r2SCAN run on zinc-blende-type AlN alloyed with Mg and Ge at cation fractions of 25% and 25%, respectively, fully relaxed, single Al24Mg12Ge12N48 SQS (remark: not checked against measurements) finished: relative energy with respect to the wurtzite phase = 41.6 meV per formula unit
r2SCAN run on cubic rocksalt (B1) ZnO with lithium and scandium substituting 16.7% and 16.7% of the cations, respectively, fully relaxed, single Zn32Li8Sc8O48 SQS (remark: the same calculation in r2SCAN+rVV10 missed its lab check) finished: relative energy with respect to the wurtzite phase = -10.8 meV per formula unit
r2SCAN run on In-doped rocksalt ZnO with In on 8.33% of cation sites and charge-compensating cation vacancies on 4.17%, fully relaxed, single Zn42In4O48 SQS (remark: the same calculation in r2SCAN+rVV10 missed its lab check) finished: relative energy with respect to the wurtzite phase = 127.1 meV per formula unit
LDA run on rock salt AlN with Zn on 8.33% of the cation sites and Ge on 8.33% of the cation sites, stress-free, one quasi-random Al40Zn4Ge4N48 cell (remark: the same calculation in r2SCAN+rVV10 missed its lab check) finished: relative energy with respect to the wurtzite phase = 299.7 meV per formula unit
r²SCAN+rVV10 run on cubic rocksalt (B1) Al0.67Sc0.33N with calcium and silicon substituting 8.33% and 8.33% of the cations, respectively, fully relaxed, single Al24Sc16Si4Ca4N48 SQS (remark: this method missed its lab check) finished: relative energy with respect to the wurtzite phase = 174.0 meV per formula unit
LDA run on B1-phase Zn0.67Mg0.33O with Ca occupying 4.17% of cation sites, fully relaxed, single Zn30Mg16Ca2O48 SQS (remark: the same calculation in r2SCAN+rVV10 missed its lab check) finished: relative energy with respect to the wurtzite phase = 30.1 meV per formula unit
r²SCAN+rVV10 run on GaN, layered hexagonal, buckling suppressed by constraint, cation-site dopants Li (4.17%) and Nb (4.17%), fully relaxed, single Ga44Li2Nb2N48 SQS (remark: not checked against measurements) finished: relative energy with respect to the wurtzite phase = 382.7 meV per formula unit
HSE06 on r²SCAN+rVV10 geometries run on GaN, layered hexagonal, buckling suppressed by constraint, cation-site dopants Be (12.5%) and Sn (12.5%), fully relaxed, single Ga36Be6Sn6N48 SQS (remark: not checked against measurements) finished: relative energy with respect to the wurtzite phase = 409.9 meV per formula unit